DFT results

r2SCAN+D3(BJ) run on tetragonal CHN, under an applied pressure of 3 GPa finished: CBM effective mass = 1.18 m₀
HSEsol run on HgMnSSe (#156) (remark: not the ground state) finished: maximum local spin moment = 4.473 μB
r²SCAN run on CuAlTe2 (I-42d), -2.25% uniaxial strain along [001] finished: harmonic average of the effective mass of holes over crystal directions = 0.311 m₀, elastic strain energy = 2.072 meV per atom, stress along the uniaxial loading direction (positive for tension) = -0.835 GPa
HSE06 run on LaSeI (#62) finished: nearest-neighbor distance averaged over all atoms = 3.046 Å, length of lattice vector a = 8.012 Å, b lattice parameter = 4.577 Å
r2SCAN+D3(BJ) run on AuAgS (#46), P1-ordered, unlike-pair fraction 50% (remark: doubtful: the cells may differ in a second way, such as a distortion that only some of them made, so their differences needn't come from the stated change) finished: relative energy vs. P21/m ordering = 21.44 meV per atom
r²SCAN run on AlB2-type TaB2 (#191), +3.6% [11-20] uniaxial strain finished: length of lattice vector a = 3.112 Å, lattice constant c = 3.265 Å, ρ_calc = 12.05 g/cc, nearest-neighbor distance averaged over all atoms = 1.985 Å, minimum distance from Ta to its nearest neighbors = 2.418 Å, maximum first-shell bond length around tantalum = 2.452 Å; vs expt.: unstrained TaB2 (AlB2 type, P6/mmm): a = 3.078, c = 3.265 Å; unstrained TaB2 (P6/mmm): density 12.58 g/cm³
HSE06 run on Ni3In2As (#166) (remark: doubtful: it includes the strain energy of another functional's geometry) finished: enthalpy of formation = -0.23 eV per atom
r²SCAN run on Zn2Cu2Mg3P4 (#164), -0.8% [11-20] uniaxial strain finished: electronic DOS in a window of about ±0.4 eV centered on the Fermi energy = 0.051 states/eV per atom, elastic strain energy = 0.428 meV per atom, stress along the uniaxial loading direction (positive for tension) = -1.086 GPa